Simulation summary

Calculations on the Y<sub>4</sub>CTe<sub>2</sub>(001) surface [C2/m] (thickness t = 14.6 Å) with LDA yield an electronic density of states near the Fermi level (within about 0.2 eV) of 0.670 states/eV per atom.
Calculations on a Sb-on-Sn substitution (site 1 of 2) in tin germanide (SnGe) [P-4m2] (1 out of 16) with PBEsol yield an electronic density of states near the Fermi level (within about 0.4 eV) of 0.168 states/eV per atom.
With HSE06, we obtain for a P-on-Se substitution (next to 3 Pd) in a sheet of palladium tin selenide (PdSnSe<sub>3</sub>) (1 out of 12) (remark: doubtful: the average over energy may be far from the value at the Fermi level itself, and can even change the other way) an electronic density of states near the Fermi level (within about 0.4 eV) of 0.239 states/eV per atom.
Calculations on a neutral Al-site vacancy (next to 6 Al and 6 Nb) in titanium niobium aluminum nitride (TiNbAlN) [P-6m2] (pure-element reservoirs, 32-atom supercell) with r²SCAN+SOC (remark: doubtful: it includes the strain energy of another functional's geometry) yield an E<sub>form</sub> of 3.08 eV.